First-principles data

According to PBEsol, Ni substituting for Co (16-fold site) in ZrCo5 in F-43m (1 in 20) has a density of states within about 0.4 eV of the Fermi energy of 1.380 states/eV per atom, a spin polarisation of the electronic states near the Fermi level of -67.92 %, a total spin moment per cell of 24.89 μ_B and a largest on-site spin moment of 1.673 μ_B.